{"formula": "InS (indium(II) sulfide)", "sg": "P6_3/mmc, no. 194", "case": "2D form, 4 ML", "xc": "DFT (LDA)", "computed direct gap E_g,dir [eV]": 0.913, "expt.": "bulk InS (β, orthorhombic): smallest direct gap 2.58 eV"}
{"formula": "LiCu2Sn", "sg": "P63/mmc", "xc": "DFT-PBE", "N(E) within ~0.2 eV of E_F [states/eV per atom]": 0.235}